Q: What does HSE06 give for the V_N–H_i complex in sinoite (Si2N2O) (charge -1, spin 1/2, about C1 symmetry, nucleus: Si with 1 O at 1.68 Å, 2 N at 1.78 to 1.80 Å and 1 Si at 2.52 Å, 2.69 Å from the atom with the most spin) (remark: this charge is never the stable one)?
A: The net spin within the atom's Voronoi cell is 0.180 electrons, the site-projected net spin of s character (PAW sphere) is 0.009 electrons, the p contribution to the site's PAW-sphere spin magnetisation is 0.035 electrons and the d-orbital spin population in the atom's PAW sphere is 0.026 electrons.